Hf4Ni4AlGaSb2 (I-4) by SevenNet-l3i5 (machine-learned potential) → heat of formation -0.64 eV per atom